[r2SCAN+rVV10] monoclinic HfO2 (-111) surface after fluorination (18.3 × 10¹⁴ F atoms/cm²), surface F atom (bonded to Hf, and to Hf of the adsorbate; 0.3 Å below the adsorbate-free surface's top heavy atom) beside intact adsorbed Hf(NMe2)4, surface concentration Γ = 0.76 nm⁻² (remark: the surface is metastable, as it has a lower form; a bond of the surface opens): bond length F-Hf = 2.02 Å, bond length F-Hf (to the adsorbate) = 2.49 Å
[r2SCAN+rVV10] TMS-functionalized α-cristobalite SiO2(101) with 2.4 O-TMS and 2.4 OH per nm², F atom (bonded to Hf; one of 4 alike) of intact adsorbed HfF4, surface concentration Γ = 0.61 nm⁻² (remark: one of several forms of this termination): bond length F-Hf = 1.91 Å, height above the adsorbate-free surface's top heavy atom = -0.8 Å